1. monoclinic HfO2 (space group P21/c), interstitial F, net spin 1 μB at charge 0 and 0 μB at charge -1, in a metastable form at charge 0: DD-r2SCAN (remark: such values missed their lab check) vertical emission energy for radiative electron capture at charge state 0 3.14 eV, vertical excitation energy from the defect level to the CBM, initial charge state -1 6.34 eV